DFT results

r2SCAN meta-GGA gives iridium-193 Mössbauer spectra of IrBa4 [I41/amd] an Ir isomer shift relative to Ir metal of 2.50 mm/s, an iridium quadrupole splitting Δ of -3.21 mm/s, a zz component of the Ir electric-field-gradient tensor in its principal axis system of -20.8 ×10²¹ V/m² and a η of the EFG at Ir of 0.00.

r2SCAN+rVV10 predicts that the 193Ir Mössbauer spectrum of Ba3SrIr [Cc] has an Ir isomer shift relative to Ir metal of 3.15 mm/s, an iridium quadrupole splitting Δ of -1.06 mm/s, a zz component of the Ir electric-field-gradient tensor in its principal axis system of -6.39 ×10²¹ V/m² and a η of the EFG at Ir of 0.70.

r2SCAN meta-GGA predicts that iridium-193 Mössbauer spectra of Ir2Rh3La8 [C2/m] has an Ir isomer shift relative to Ir metal of 3.60 mm/s, an iridium quadrupole splitting Δ of -0.70 mm/s, a zz component of the Ir electric-field-gradient tensor in its principal axis system of -4.16 ×10²¹ V/m² and a η of the EFG at Ir of 0.78.

r2SCAN meta-GGA predicts that iridium-193 Mössbauer spectra of IrCsTeO6 [Imma] has an Ir isomer shift relative to Ir metal of -0.20 mm/s, an iridium quadrupole splitting Δ of -4.95 mm/s, a zz component of the Ir electric-field-gradient tensor in its principal axis system of -31.4 ×10²¹ V/m² and a η of the EFG at Ir of 0.36.

r2SCAN meta-GGA gives iridium-193 Mössbauer spectra of PbIr2Y5 [I4/mcm] an Ir isomer shift relative to Ir metal of 2.37 mm/s, an iridium quadrupole splitting Δ of -1.95 mm/s, a zz component of the Ir electric-field-gradient tensor in its principal axis system of -12.4 ×10²¹ V/m² and a η of the EFG at Ir of 0.37.